formula	symmetry	system	theory	remark	result
monoclinic ZrO2	P21/c	Ru on Zr's site, charge +2, spin 1, about C1 symmetry, nucleus: Zr with 7 O at 2.04 to 2.27 Å, 3.45 Å from the atom with the most spin	r²SCAN on HSE06 geometries	not checked against measurements; the ground state is unsure	quadrupole coupling eQVzz/h of ⁹¹Zr -27.6 MHz
ordered Hf0.5Zr0.5O2	Pc, no. 7	(N_O + Al_Hf) complex, polar orthorhombic phase, Hf and Zr in alternate (001) planes, charge +1, spin 1/2, on the O site with 2 Hf and 1 Zr at a mean 2.11 Å, about C1 symmetry, nucleus: Zr with 7 O at 2.04 to 2.30 Å, 3.08 Å from the atom with the most spin	r²SCAN on HSE06 geometries	-	quadrupole coupling eQVzz/h of ⁹¹Zr -40.6 MHz; net spin on the atom (in its Voronoi cell) 0.010 electrons